Simulation summary

| Compound | Theory | Shortest bond from adsorbate C to surface Rh [Å] | Longest C-C bond length within the adsorbate [Å] | C-H bond length within the adsorbate [Å] |
|---|---|---|---|---|
| CCHCC adsorbed on Rh(211) | rev-vdW-DF2 | 2.03 | 1.50 | 1.10 |